We ran PET-MAD-S 1.6 (machine-learned potential) on orthorhombic Mg3Se2Te in Imm2, No. 44 and found that its compression modulus is 43 GPa.